First-principles data

## silver thallium iodide AgTlI2 in I4/mcm, (100)-oriented surface, 8.2 Å film
HSE06 results
γ_surf: 0.07 J/m^2

## yttrium palladium silicide YPd2Si in P63/mmc, (10-10)-oriented surface, 7.3 Å film
r2SCAN+rVV10 results
γ_surf: 1.99 J/m^2

## hafnium germanide HfGe in Cmcm, (110)-oriented surface, 10.4 Å film
GGA-PBEsol results
γ_surf: 2.29 J/m^2

## Ni-In compound Ni5In in Cmmm, (100)-oriented surface, 3.6 Å film
r²SCAN results
remark: doubtful
γ_surf: 1.87 J/m^2

## IrPTe in Pbca, (001) surface, 18.3 Å film
rev-vdW-DF2 results
remark: doubtful: it includes the strain energy of another functional's geometry
γ_surf: 0.93 J/m^2

## Zr-Co-Cu compound Zr2Co2Cu in P4/mbm, (100)-oriented surface, 13.2 Å film
r2SCAN+rVV10 results
γ_surf: 2.35 J/m^2

## CrFe2Al in P4/mmm, (110) surface, 7.8 Å film
GGA-PBEsol results
remark: doubtful
γ_surf: 2.74 J/m^2

## rh-indium(III) oxide (11-20) surface, 11.0 Å film
HISS results
remark: doubtful: it includes the strain energy of another functional's geometry
γ_surf: 1.53 J/m^2

## lithium hexahydridoplatinate(IV) in Fm-3m, (111)-oriented surface, 15.3 Å film
HSE06 results
γ_surf: 0.14 J/m^2

## VY2AsO8 (100) surface in I-4m2, 3.5 Å film
vdW-DF-cx results
remark: doubtful: it includes the strain energy of another functional's geometry
γ_surf: 0.81 J/m^2

## AgLaSrSTe2 (010) surface in Cmcm, 7.2 Å film
PET-MAD-S 1.6+D3(BJ) (machine-learned potential) results
γ_surf: 0.68 J/m^2

## Zr2VN2 in C2/m, (100) surface, 9.0 Å film
MS-PBEl results
remark: doubtful: it includes the strain energy of another functional's geometry
γ_surf: 2.47 J/m^2

## TiNi2Ga in P4/mmm, (110) surface, 4.3 Å film
PET-OMat-S (machine-learned potential) results
γ_surf: 1.21 J/m^2

## Fe2Co4CGe2 in I4/mmm, (101) surface, 8.3 Å film
r²SCAN results
remark: doubtful: it includes the strain energy of another functional's geometry
γ_surf: 1.13 J/m^2

## CaCuAs in P-6m2, (11-20) surface, 10.2 Å film
r2SCAN+rVV10 results
remark: doubtful: it includes the strain energy of another functional's geometry
γ_surf: 1.25 J/m^2

## Cd2Zn2Se3Te in R3m, (11-20) surface, 6.3 Å film
HSE06 results
γ_surf: 0.31 J/m^2